Calculated properties

Calculations on substitutional vanadium on the gallium site in hexagonal GaInO3 (1/6 substitution) with r2SCAN+D3(BJ)-ATM yield a substitutional energy of -0.66 eV.